| crystal | symmetry | functional | remark | energy of mixing from Ti2Al3 and Ni2Al3 in the I4/mmm structure [meV/atom] |
|---|---|---|---|---|
| TiNi3Al6 | Amm2 | AM05 | doubtful: it includes the strain energy of another functional's geometry | 63.68 |
| Ti₃NiAl₆ | Amm2 | DFT-PBEsol | doubtful: the cell and its end members may not have kept one structure | 56.72 |
| TiNiAl₃ | Cmcm | DFT-r2SCAN | doubtful: the cell and its end members may not have kept one structure | 153.4 |